We ran HSE on the Fe_Mo defect in WMoRuNi (space group Pmm2, #25) (1 in 8) and found that its substitution energy is 1.61 eV.

We ran BEEF-vdW on Mo substituting for Os in Os2B3 (space group P63/mmc) (1 in 16) (remark: doubtful) and found that its substitution energy is -0.83 eV.